{"formula": "Y3As5O12", "sg": "I-43m", "xc": "HSE06", "ΔH_f [eV per atom]": -2.20}
{"formula": "LiRh6In5", "sg": "P2/m", "xc": "r2SCAN", "ΔH_f [eV per atom]": -0.51}
{"formula": "Cs2LiGe3As", "sg": "R3m", "xc": "HSE06", "ΔH_f [eV per atom]": -0.33}
{"formula": "Cu3Ta7O19", "sg": "P6_3/m", "xc": "PBEsol", "ΔH_f [eV per atom]": -2.48}